First-principles data

1. monoclinic C5Cl8F4N2O (C2/c): rVV10 calculated min. direct gap 3.693 eV
2. Ge2Bi2Se5, sheet: GW (G0W0@PBEsol) calculated min. direct gap 1.001 eV
3. inverse perovskite Sr3GeO (Pnma): PBEsol0 (remark: doubtful: the k-mesh, or the interpolation on it, may be too coarse) calculated min. direct gap 1.370 eV
4. tetragonal GeS2 (I-42d), [001] axis strained uniaxially by +3%: DFT-r2SCAN calculated min. direct gap 3.087 eV
5. Pb2Se3 (C2/c): BLYP calculated min. direct gap 0.557 eV
6. orthorhombic Ga4Al3N4P3 (Imm2): DFT-HSE06 calculated min. direct gap 0.836 eV
7. tetragonal ScB4P5 (I-4): DFT-HSE06 calculated min. direct gap 2.368 eV, hole conductivity effective mass (directional harmonic mean) 0.616 m_0
8. trigonal Cd3Mg3Se4Te2 (P3m1): r²SCANh calculated min. direct gap 1.573 eV
9. 8H-SiC (P63mc), -2.4% biaxial strain in the (11-20) plane, other dimensions held: DFT-PBEsol calculated min. direct gap 2.704 eV; vs experiment: unstrained SiC (3C, F-43m): smallest direct gap = 5.8 eV (X5v-X1c critical point transition, assigned with band calculation, reflectivity)
10. trigonal WCl6 (P-31m): HSE06+D3(BJ) calculated min. direct gap 2.587 eV
11. orthorhombic Ca4N2Se (Cmcm), under 20 GPa pressure: r²SCAN50 calculated min. direct gap 4.672 eV
12. monoclinic C10H12N2 (P21/c), under 1.5 GPa pressure: GW (G0W0@r²SCAN) calculated min. direct gap 6.221 eV
13. InAlS3 (P63/mmc), -1% biaxial strain in the (10-10) plane: DFT-PBEsol calculated min. direct gap 1.238 eV
14. Pb3Ge5Se2Te6 (Cm), -0.5% uniaxial strain along [100]: DFT-r2SCAN calculated min. direct gap 0.612 eV
15. rhombohedral LuLiS2 (R-3m), -4.5% biaxial strain parallel to (0001), zero out-of-plane strain: DFT-HSE06 calculated min. direct gap 3.862 eV, hole conductivity effective mass (directional harmonic mean) 0.495 m_0, E(ε) − E(0) 43.08 meV/atom, ⟨σ∥⟩ (tension positive) -8.654 GPa
16. orthorhombic CsPo (Pbam): DD-r²SCANH calculated min. direct gap 1.748 eV